{"formula": "interstitial F at the coincidence interface of tetragonal MoSi2(110) with N-terminated wurtzite AlN(000-1)", "case": "1 solute per 0.71 nm², 4:9 surface unit cell match, twist angle 0.1°, AlN strain -2.8% and -3.1%", "xc": "r2SCAN", "remark": "not checked against measurements; an idealized interface, with no sites tried inside the AlN", "E_seg,min (bulk interstitial reference in MoSi2, negative = bound) [eV]": -5.64}